PET-MAD-S 1.6 (machine-learned potential) run on LiAl2S3I (space group Cm) finished: shear modulus (Hill average) = 19.40 GPa, Young's modulus (Hill average) = 48.71 GPa, Poisson's ratio (Hill average) = 0.255, longitudinal speed of sound in a polycrystal = 4.561 km/s, transverse speed of sound in a polycrystal = 2.614 km/s, elastic Debye temperature = 300.9 K
DFT-PBEsol run on SnGe6C (space group Cm) finished: formation energy = 0.29 eV per atom
DFT-PBEsol run on YCuZnAl (space group R3m) finished: phonon-limited resistivity at 300 K = 26.6 μΩ cm
DFT-HSE06 run on orthorhombic HfAlSi (space group Fdd2) (remark: without LO-TO splitting) finished: highest zone-center phonon = 346 cm⁻¹